Computed values

## alpha-quartz silicon(IV) oxide, C–Zr defect pair (CO–ZrSi), charge state +1, total spin 1/2, approximate point group C1
PBEsol on HSE06 geometries results
remark: a lower, rearranged state exists
sum of C atomic spin populations: 0.57 electrons
sum of O atomic spin populations: 0.29 electrons
sum of Si atomic spin populations: 0.05 electrons
sum of Zr atomic spin populations: 0.09 electrons

## ferroelectric orthorhombic hafnium(IV) oxide, Lu-for-Hf substitution (LuHf), charge 0, spin 1/2, about C1 symmetry, nucleus: Hf with 7 O at 2.09 to 2.22 Å, 2.12 Å from the atom with the most spin
HSE06 results
remark: a lower, rearranged state exists; the defect's images may have set the spin's place; the electron may be partly the host's own; the isotropic part lacks core polarization
isotropic hyperfine coupling constant of ¹⁷⁷Hf: -15.2 MHz
axial part (A∥ − A_iso)/2 of the ¹⁷⁷Hf hyperfine tensor: -0.48 MHz